Computed values

DD-r2SCAN run on monoclinic HfO2, S_{O}–La_{Hf} pair, charge-state-specific ground-state geometry (remark: not checked against measurements) finished: lowest principal value of the defect elastic dipole, q = +1, Fermi energy at the valence-band maximum (expansion positive) = 15.6 eV, middle principal elastic dipole moment at charge +1, Fermi level at VBM (sign convention: positive expands the crystal) = 32.5 eV, elastic dipole tensor, max. principal value (q = +1, EF at VBM, > 0 for expansion) = 39.0 eV
r2SCAN on r2SCAN+rVV10 geometries run on α-cristobalite SiO2(101) with 4.9 single silanols per nm², surface O atom (bonded to Si, and to Ta of the adsorbate; 0.1 Å above the adsorbate-free surface's top heavy atom) beside the adsorbed product of the step O-Ta(NMe2)4* + H → O-Ta(NMe2)3(NMeCH2)* + H2 (earlier: Ta(NMe2)5 binds at O-H and loses NMe2 as HNMe2), coverage 0.61 per nm² (remark: the product may have lower forms) finished: Bader charge on O in the ground state = -1.47 e, final-state Bader charge of O, including the core-hole charge = -0.86 e